DFT results

tetragonal CoGa2 [P4/mmm] was studied in r²SCAN, where its ρ equals 7.514 g/cm^3, its average nearest-neighbor distance ⟨d_NN⟩ equals 2.429 Å, its a-axis length equals 4.087 Å, its cell length c equals 2.624 Å and its avg. NN distance at the Ga site (15 neighbors) equals 3.070 Å.

orthorhombic Sr2Mg2PdPtSi4 [C222] (+2.25% biaxial strain in the (100) plane) was studied in HSE (remark: without LO-TO splitting), where its highest optical phonon frequency at Γ equals 371 cm^-1.

rhombohedral Na2PbCdCl6 [R3] (+0.5% uniaxial strain along [1-100]) was studied in GGA-PBEsol, where its total energy per atom referenced to zero strain equals 0.046 meV per atom and its stress along the uniaxial loading direction (positive for tension) equals 0.111 GPa.

CsK3H4 [I4/mmm] (+2.4% biaxial strain in the (001) plane) was studied in GGA-PBEsol (remark: without LO-TO splitting), where its highest optical phonon frequency at Γ equals 704 cm^-1.

orthorhombic Pb3SnS2Se2 [Cmmm] (at 4 GPa) was studied in r²SCAN, where its lowest zone-centre optic mode frequency (negative when imaginary) equals -68.03 cm^-1.

Within HSE, tetragonal Na2MgH4 [I4/mmm] is found to have a lowest zone-centre optic mode frequency (negative when imaginary) of 96.60 cm^-1.

orthorhombic CuSiSO2 [Pmc2_1] (at 2 GPa) was studied in HSE06+D3(BJ) (remark: doubtful), where its theoretical energy gap equals 0.7 eV.

tetragonal Ti6In2N [P4/mmm] was studied in rev-vdW-DF2, where its electronic density of states near the Fermi level (within about 0.2 eV) equals 1.219 states/eV per atom.

Ga4TeSeS2 [Cm] (+1% biaxial strain in the (100) plane) was studied in MS1, where its theoretical minimum direct band gap equals 1.092 eV.

Within WC, Sc2InAlN4 [P2/m] (remark: doubtful) is found to have a hole eff. mass (directional harmonic avg.) of 0.847 m₀.

Ca3Ga2As4 [C2/c] was studied in HSE, where its theoretical energy gap equals 1.2 eV.

Within MACE-MPA-0 (machine-learned potential), rhombohedral Pb3GeO8 [R-3] (remark: doubtful: the cell and its end members may not have kept one structure) is found to have a ΔH_mix relative to PbO2 (Pa-3) and GeO2 (Pa-3) of 21.48 meV per atom.

InAl2PAs2 [I-4m2] (at 2 GPa) was studied in DSH, where its theoretical energy gap equals 2.1 eV.

Within GGA-PBEsol, tetragonal cadmium gallate [P-42m] (+2.4% biaxial strain in the (001) plane) is found to have a total energy per atom referenced to zero strain of 6.753 meV per atom and a mean in-plane stress σ_∥ (positive = tensile) of 3.131 GPa.

Within r²SCAN+D3(BJ), orthorhombic ordered Mg0.2Hg0.4Zn0.4Se [Imm2] is found to have a theoretical energy gap of 0.6 eV.

monoclinic Tl3OCl [C2/m] was studied in rVV10, where its volume equals 26 Å^3/atom.

Within rev-vdW-DF2, rhombohedral YTlSe3 [R3m] (remark: without LO-TO splitting) is found to have a highest optical phonon frequency at Γ of 203 cm^-1.

trigonal Rh3Zn2Sb [P-3m1] (+2% uniaxial strain along [11-20]) was studied in PET-OMat-S (machine-learned potential) (remark: without LO-TO splitting), where its highest optical phonon frequency at Γ equals 195 cm^-1.

tetragonal CuYGeS4 [I-4] was studied in r²SCAN (remark: doubtful: it relaxed to a cell whose proportions differ from the given one's by over 8%; without LO-TO splitting), where its highest optical phonon frequency at Γ equals 401 cm^-1.

RbYRuH6 [F-43m] (on the lattice of KYRuH6) was studied in r²SCAN, where its average nearest-neighbor distance ⟨d_NN⟩ equals 1.903 Å and its avg. NN distance at the Rb site (12 neighbors) equals 2.578 Å.

monoclinic GaAl2N2P [P2_1] was studied in PET-OMAD-S (machine-learned potential), where its modulus of rigidity (Hill average) equals 82.52 GPa, its E_VRH equals 207.6 GPa, its Poisson's ratio from the Hill-averaged bulk and shear moduli equals 0.258, its Vickers hardness predicted by an empirical model equals 12.46 GPa, its aggregate compressional wave velocity V_P equals 8.157 km/s and its shear sound speed (polycrystalline) equals 4.660 km/s.

Within LDA, tetragonal YAlO2S [P4mm] (remark: doubtful) is found to have a hole eff. mass (directional harmonic avg.) of 0.769 m₀.

Within GGA-PBEsol, Sr2SeTe [R-3m] is found to have a static k value of 12.

Within GGA-PBEsol, cubic NaCaCdSb [F-43m] is found to have a volume of 26 Å^3/atom.